DFT results

formula, system, method, remark, Zn 2p3/2 final-state shift vs. the substrate line [eV]
hydroxylated (0001) surface of wurtzite ZnO with 5.6 bridging OH groups per nm², "surface Zn atom (bonded to 4 O, and to F of the adsorbate; 1.1 Å below the adsorbate-free surface's top heavy atom) beside intact adsorbed ClF3, coverage 0.92 per nm²", r²SCAN ΔSCF on r²SCAN+rVV10 geometries, "its lab check passed, but had no case like this; the slab has an unscreened polarization field; partly dissociated, with a bond stretched by over 18%; at best metastable, as a reacted form is lower; a bond of the surface opens", 0.40